Computed values

Compound & Case & Functional & Remark & Result \\
\hline
bare Si(100), with buckled dimers (p(2×2)) & surface Si atom (bonded to 2 Si, and to P of the adsorbate; 0.4 Å below the adsorbate-free surface's top heavy atom) beside reacted PCl3 (split into P (on Si) and 3 × Cl (on Si)), coverage 0.85 per nm² & HSE06 ΔSCF on r²SCAN+rVV10 geometries & its lab check passed, but had no case like this; other products may be lower & core-level Si 2p3/2 binding energy (from the vacuum level of the adsorbate-free surface, calibrated to one measured line) 104.61 eV; core-level Si 2p3/2 binding-energy shift (relative to the substrate's own line) 0.31 eV \\
SiO$_2$ (amorphous, dried, strained and exposed Si, free OH: 1.4/nm²) & Si atom (in SiH3; bonded to 3 H, and to O of the surface) of reacted trisilylamine (split into H6NSi2 (on Si) and SiH3 (on O)), coverage 0.69 per nm² & PBEsol ΔSCF on r²SCAN+rVV10 geometries & its lab check passed, but had no case like this; one small patch, and a learned potential made the glass; the surface is metastable, as it has a lower form; other products may be lower & core-level Si 2p3/2 binding energy (from the vacuum level of the adsorbate-free surface, calibrated to one measured line) 107.13 eV; core-level Si 2p3/2 binding-energy shift (relative to the substrate's own line) -1.44 eV \\
bare Pnma-NiSi(010) (shortest cell edge along b) & surface Si atom (bonded to 4 Ni and Si, and to Si of the adsorbate; 0.1 Å above the adsorbate-free surface's top heavy atom; one of 2 alike) beside reacted SiH3 (split into SiH2 (on Ni and Si) and H (on Si)), coverage 0.89 per nm² & PBEsol ΔSCF on r²SCAN+rVV10 geometries & its lab check passed, but had no case like this; the thin slab distorts; the surface is metastable, as it has a lower form; other products may be lower & core-level Si 2p3/2 binding energy (from the Fermi level, calibrated to one measured line) 99.22 eV; core-level Si 2p3/2 binding-energy shift (relative to the substrate's own line) -0.54 eV \\
CoSi$_2$(111) (bare, Si-Co-Si termination) & surface Si atom (bonded to 3 Co and 2 Si, and to N of the adsorbate; 0.1 Å above the adsorbate-free surface's top heavy atom; one of 3 alike) beside intact adsorbed Zr(NMe2)4, coverage 0.91 per nm² & RPBE ΔSCF on r²SCAN+rVV10 geometries & its lab check passed, but had no case like this & core-level Si 2p3/2 binding energy (from the Fermi level, calibrated to one measured line) 99.46 eV; core-level Si 2p3/2 binding-energy shift (relative to the substrate's own line) -0.03 eV \\
adsorbate-free β-Si$_3$N$_4$(0001) & Si atom (bonded to 3 C and Cl) of intact adsorbed SiMe3Cl, coverage 0.67 per nm² & PBEsol ΔSCF on r²SCAN+rVV10 geometries & its lab check passed, but had no case like this; the surface is metastable, as it has a lower form; at best metastable, as a reacted form is lower & core-level Si 2p3/2 binding energy (from the vacuum level of the adsorbate-free surface, calibrated to one measured line) 107.44 eV; core-level Si 2p3/2 binding-energy shift (relative to the substrate's own line) 0.71 eV \\
C-face 4H-SiC(000$\bar{1}$) with 1 ML of H in on-top sites & surface Si atom (bonded to 4 C; 0.6 Å below the surface's top heavy atom; one of 12 alike) & HSE06 ΔSCF on r²SCAN+rVV10 geometries & - & core-level Si 2p3/2 binding energy (from the vacuum level, calibrated to one measured line) 103.64 eV; core-level Si 2p3/2 binding-energy shift (relative to the substrate's own line) 0.19 eV \\
pristine C54 TiSi$_2$(001) & surface Si atom (bonded to 2 Si and 4 Ti, and to C of the adsorbate; level with the adsorbate-free surface's top heavy atom) beside intact adsorbed acetic acid, coverage 0.64 per nm² & r²SCAN ΔSCF on r²SCAN+rVV10 geometries & its lab check passed, but had no case like this; the thin slab distorts; the surface is metastable, as it has a lower form & core-level Si 2p3/2 binding energy (from the Fermi level, calibrated to one measured line) 99.29 eV; core-level Si 2p3/2 binding-energy shift (relative to the substrate's own line) 0.31 eV; initial-state part of the Si 2p3/2 shift (relative to the substrate's own line) 0.26 eV; final-state (screening) part of the Si 2p3/2 shift (relative to the substrate's own line) 0.05 eV \\
amorphous Al2O3 with 7.2 OH per nm² & Si atom (bonded to 2 Cl, and to O of the surface) of intact adsorbed SiCl2, coverage 0.90 per nm² & PBEsol ΔSCF on r²SCAN+rVV10 geometries & its lab check passed, but had no case like this; one small patch, and a learned potential made the glass; the surface is metastable, as it has a lower form; at best metastable, as a reacted form is lower; a bond of the surface opens & core-level Si 2p3/2 binding energy (from the vacuum level of the adsorbate-free surface, calibrated to one measured line) 106.59 eV \\
clean Co(0001) surface & Si atom (bonded to N and 3 C) of intact adsorbed SiMe3(NMe2), coverage 1.19 per nm² & PBEsol ΔSCF on r²SCAN+rVV10 geometries & its lab check passed, but had no case like this; the hole is probably overscreened in this small cell & core-level Si 2p3/2 binding energy (from the Fermi level, calibrated to one measured line) 100.94 eV \\
bare monoclinic-phase HfO$_2$ ($\bar{1}$11) substrate & Si atom (in SiH3; bonded to 3 H, and to O of the surface) of reacted Si2H6 (split into SiH3 (on O) and SiH3 (on Hf)), coverage 0.76 per nm² & r²SCAN ΔSCF on r²SCAN+rVV10 geometries & its lab check passed, but had no case like this; other products may be lower & core-level Si 2p3/2 binding energy (from the vacuum level of the adsorbate-free surface, calibrated to one measured line) 106.94 eV \\
Ru(0001)-(2×2) with 0.25 ML of O in hcp sites & Si atom (bonded to N and 3 C) of intact adsorbed trimethyl(pyrrolidino)silane, coverage 0.99 per nm² & RPBE ΔSCF on r²SCAN+rVV10 geometries & its lab check passed, but had no case like this; the hole is probably overscreened in this small cell & core-level Si 2p3/2 binding energy (from the Fermi level, calibrated to one measured line) 100.55 eV \\